DFT results

Formula & Symmetry & System & Method & Remark & Heat of formation [eV/atom] \\
\hline
CoFeCr$_4$B$_4$ & P4/m & - & DFT (PBE) & - & -0.40 \\
NiHfSi$_2$ & Pmn2$_1$ & - & MACE-MPA-0 (machine-learned potential) & - & -0.56 \\
Sc$_2$B$_2$S$_5$O & C2 & - & MACE-MPA-0 (machine-learned potential) & - & -1.37 \\
Ti$_2$Ta$_2$PN$_3$ & I4/mmm & - & PBE+rVV10L & doubtful: it includes the strain energy of another functional's geometry & -0.98 \\
IrCo$_2$Mn$_3$Ge$_6$ & Cmmm & - & r2SCAN meta-GGA & doubtful: it includes the strain energy of another functional's geometry & -0.08 \\
Ga$_2$AlB$_3$P$_6$ & Cm & - & DFT (PBE) & - & -0.18 \\
B$_5$P$_3$As$_2$ & Imm2 & - & AM05 & - & -0.25 \\
TiHfC$_2$ & R$\bar{3}$m & - & DFT-LDA & doubtful: it includes the strain energy of another functional's geometry & -1.00 \\
InAgCs$_2$Cl$_6$ double perovskite & Fm$\bar{3}$m & - & PBE+D3(BJ) & - & -1.54 \\
Al$_4$Ga$_3$In & Pm & - & DFT (PBEsol) & - & 0.07 \\
Fe$_2$SrAs$_2$ & I4/mmm & - & MACE-MPA-0 (machine-learned potential) & - & -0.54 \\
In$_2$Te$_5$ & Cmc2$_1$ & 2D sheet, 1 layer thick & DFT-LDA & - & -0.10 \\
Os$_2$LaSi$_2$ & I4/mmm & - & r2SCAN meta-GGA & - & -0.78 \\
GaAl3N3P & P3m1 & - & DFT (PBE) & - & -0.87 \\
Ga$_2$In$_2$TeSe$_3$ & - & 2D sheet & PET-MAD-S 1.6 (machine-learned potential) & - & -0.59 \\
TiZrSrBaO$_6$ & Pm & - & AM05 & - & -3.33 \\